According to DFT (r2SCAN), IrBe5 (space group No. 216) has a DOS at EF with SOC of 0.31 per eV per atom and a cohesive energy including spin-orbit coupling of 4.66 eV per atom.